Computed values

Within PET-OMAD-S (machine-learned potential), Ruddlesden-Popper barium orthoplumbate (+1.8% shear strain between [001] and [110]) (remark: without LO-TO splitting) is found to have a highest zone-center phonon of 547 cm-1.
Within MACE-MPA-0 (machine-learned potential), SrAl2HfO6 in No. 44 (-1.6% biaxial strain in the (001) plane) is found to have a volume of 10.4 Å³/atom.
Within PBE, NaEuCd2 in No. 123 (on the lattice of NaEuTl2) is found to have a magnetic moment of 1.81 μB/atom.
Within PET-OMat-S+D3(BJ) (machine-learned potential), BaFe2HfO6 in R3 (-2.4% biaxial strain in the (0001) plane) is found to have a volume of 12.2 Å³/atom.